{"compound": "MoO2Cl2 on Ru(0001) with one hcp-hollow O per four surface Ru atoms in a (2×2) arrangement", "system": "adsorbed without dissociation, 0.99/nm²", "method": "r2SCAN+rVV10", "remark": "at best metastable, as a reacted form is lower in r2SCAN+rVV10", "shortest Cl-Ru bond length between adsorbate and surface [Å]": 2.43, "shortest O-Ru bond length between adsorbate and surface [Å]": 2.16, "shortest Mo-O bond length between adsorbate and surface [Å]": 2.01, "largest adsorption-induced change in Mo-O bond length [Å]": 0.239, "largest adsorption-induced change in Mo-Cl bond length [Å]": 0.230}
{"compound": "HCl adsorbed on the clean RuAl(110) surface", "system": "adsorbed without dissociation, 1.00/nm²", "method": "RPBE", "remark": "at best metastable, as a reacted form is lower in r2SCAN+rVV10", "shortest Cl-Ru bond length between adsorbate and surface [Å]": 2.77}
{"compound": "HCl adsorbed on the clean RuO2(110) surface", "system": "coverage 0.85 per nm², reacted: split into Cl (on Ru) and H (on O), 1 Cl-H bond opened", "method": "vdW-DF2", "shortest Cl-Ru bond length between adsorbate and surface [Å]": 2.39}
{"compound": "SiCl3CH3 adsorbed on Ru/Si-terminated CsCl-type RuSi(110)", "method": "rev-vdW-DF2", "minimum adsorbate–surface Cl–Ru distance [Å]": 2.81, "C-H bond length of the adsorbed species [Å]": 1.10, "C-Si bond length of the adsorbed species [Å]": 1.84, "d_max(Si-Cl) within the adsorbate [Å]": 2.08}